compound & space group & theory & result \\
\hline
Nb$_{3}$Y$_{2}$Si$_{4}$ & No. 92 & r2SCAN & nearest-neighbour Si–Si distance 2.49 Å; first-neighbor distance r(Nb–Si) 2.59 Å; first-neighbor distance r(Y–Si) 2.84 Å \\
Cu$_{14}$PtMn & No. 38 & r2SCAN & net magnetization 0.00 μB/atom \\
C$_{15}$H$_{15}$N$_{3}$O$_{5}$ & No. 2 & r2SCAN+rVV10 & energy above the ground-state hull 183 meV per atom; E$_{coh}$ per atom 5.04 eV/atom; volumetric mass density 1.54 g/cm^3 \\
ScYSi$_{2}$O$_{7}$ & No. 5 & HSE06 & calculated minimum direct band gap 6.77 eV; calculated electronic band gap E$_{g}$ with SOC included 6.68 eV \\